(0001) face of hexagonal-phase La<sub>2</sub>O<sub>3</sub> after hydroxylation, with OH at an areal density of 10.0 nm⁻², N atom (in C12H29N3Ta; bonded to C and Ta; accepting an H bond from O) of the adsorbed product of the step O-H* + Ta(NtBu)(NEt2)3 → O-Ta(NtBu)(NEt2)2* + HNEt2, areal coverage of 0.83 per square nanometer; r2SCAN on r2SCAN+rVV10 geometries (remark: one of several forms of this termination; the surface is metastable, as it has a lower form; the product may have lower forms); atoms-in-molecules (AIM) charge on N in the ground state: -1.34 e
gallium nitride (GaN), pair made of Al substituting for Ga and Be substituting for Ga, in the q = -1 charge state; r2SCAN; Bader atomic charge at a single N site (distance to defect centre: 1.0 Å): -1.94 e; Bader atomic charge at a single N site (distance to defect centre: 2.0 Å): -1.73 e; q<sub>Bader</sub>(N) averaged over 2 atoms 2.5 Å from the defect center: -1.81 e; q<sub>Bader</sub>(Ga) averaged over 4 atoms 2.7 Å from the defect center: 1.60 e; q<sub>Bader</sub>(N) averaged over 2 atoms 3.0 Å from the defect center: -1.73 e; Bader atomic charge at a single N site (distance to defect centre: 3.3 Å): -1.80 e